Simulation summary

PBEsol on r2SCAN+rVV10 geometries gives a free-standing (001) film of 12 cation layers cut from polar orthorhombic (Pca21) HfO2 (polar axis c, with 2 H2O taken up on each face and 1 × (H⁺ taken off on the positive face and H⁺ added on the negative face) per 26 Å² cell) (remark: not checked against measurements; sensitive to the arrangement of H) a difference in vacuum energy level, positively poled face minus negatively poled face of 1.16 eV. r2SCAN on r2SCAN+rVV10 geometries predicts that a free-standing (011) film of 7 cation layers cut from polar orthorhombic (Pca21) Hf0.5Zr0.5O2 (polar axis c, Hf and Zr in alternate planes, bare) (remark: not checked against measurements; it may have no barrier to the lower form; only metastable) has a difference in vacuum energy level, positively poled face minus negatively poled face of -1.82 eV.